At the r2SCAN meta-GGA level, the recoil ejection of F from the surface of initially bare MgO(100), then modified (O replaced by 2 F: 2.8 per nm²) (kick along the outward normal to the F atom, which has 4 F-Mg bonds to the surface and lies 2.01 Å below the highest atom, 1.41 nm² cell at 0 K) shows a mean length of its F-Mg bonds to the surface (before the kick) of 2.09 Å, a Bader charge of the kicked F (before the kick) of -0.90 e and a mean Bader charge of the Mg bonded to it (before the kick) of 1.69 e.